With PET-OMat-S (machine-learned potential), we obtain for FeRhCo2 [P4/mmm] an E_f of 0.03 eV/atom. Calculations on MgHg7S4Se4 [P3m1] with vdW-DF-cx (remark: doubtful: it includes the strain energy of another functional's geometry) yield an E_f of -0.36 eV/atom. Calculations on Pd3V2S8 [P-3m1] with rVV10 yield an E_f of -0.68 eV/atom. Calculations on In4BPAs4 [Imm2] with vdW-DF2 yield an E_f of -0.01 eV/atom. With PET-OMat-S (machine-learned potential), we obtain for W3Se4 [P63/m] an E_f of -0.11 eV/atom. Calculations on Ta2PtAl3 [R-3m] with WC (remark: doubtful: it includes the strain energy of another functional's geometry) yield an E_f of -0.59 eV/atom. With LAK, we obtain for V4Mo3Ir [P4/mmm] (remark: doubtful: it includes the strain energy of another functional's geometry) an E_f of -0.23 eV/atom. With r2SCAN+D4, we obtain for As4TeO7 [P-1] (remark: doubtful: it includes the strain energy of another functional's geometry) an E_f of -1.05 eV/atom. Calculations on chalcopyrite CuGaS2 with LDA yield an E_f of -0.70 eV/atom. Calculations on Ir4B [R-3m] with HSE06 (remark: doubtful: it includes the strain energy of another functional's geometry) yield an E_f of -0.01 eV/atom. Calculations on Co2CuAl4 [R-3m] with PBEsol yield an E_f of -0.42 eV/atom. Calculations on Hf4Ta4Ti7Mn [P-43m] with AM05 (remark: doubtful: it includes the strain energy of another functional's geometry) yield an E_f of 0.08 eV/atom. With r2SCAN, we obtain for Sc5Fe4Pd [P4/mmm] an E_f of -0.15 eV/atom. Calculations on RuNi3Al4 [P4/mmm] with RPA@r2SCAN yield an E_f of -0.65 eV/atom. With MACE-MPA-0 (machine-learned potential), we obtain for Re7Fe [Fm-3m] an E_f of 0.10 eV/atom. Calculations on RbNaAuBr4 [Pmmm] with PBEsol yield an E_f of -1.10 eV/atom. Calculations on Hf3TiSe8 [R-3m] with r2SCAN+D3(BJ) yield an E_f of -1.48 eV/atom. With HSE06, we obtain for La6In3PSe2 [C2/m] an E_f of -1.29 eV/atom. With WC, we obtain for Zn4SeSTe2 [Aem2] (remark: doubtful: it includes the strain energy of another functional's geometry) an E_f of -0.55 eV/atom. Calculations on BaHfAs2O8 [C2/m] with r2SCAN yield an E_f of -2.47 eV/atom. Calculations on Cs2Sr2PAs [P4mm] with RPA@r2SCAN yield an E_f of -0.93 eV/atom. Calculations on Mn2FeAl [Fm-3m] with PBEsol (remark: not the ground state) yield an E_f of -0.04 eV/atom. With r2SCAN, we obtain for Ga4BPAs4 [Imm2] an E_f of -0.28 eV/atom. With PBEsol, we obtain for Hf3Zr2WN6 [P3m1] an E_f of -1.53 eV/atom. With LDA, we obtain for Li2AgSb [Amm2] (remark: doubtful: it includes the strain energy of another functional's geometry) an E_f of -0.11 eV/atom. With PET-OMat-S (machine-learned potential), we obtain for HfTi2C [Cmmm] an E_f of -0.47 eV/atom. With r2SCAN, we obtain for Fe2Co3 [R-3m] an E_f of -0.16 eV/atom. With LDA, we obtain for Zr3IrCoNiAl3 [P-6] (remark: doubtful: it includes the strain energy of another functional's geometry) an E_f of -0.75 eV/atom. With LDA, we obtain for Rb2TlCl5 [I4mm] an E_f of -1.65 eV/atom. Calculations on HfTa3Nb4 [Cmmm] with HSE06 (remark: doubtful: it includes the strain energy of another functional's geometry) yield an E_f of 0.05 eV/atom. With PET-OMat-S (machine-learned potential), we obtain for Co2PtCu [P4mm] an E_f of 0.00 eV/atom. Calculations on Mn4GaC2As [P-6m2] with SCAN yield an E_f of -0.13 eV/atom.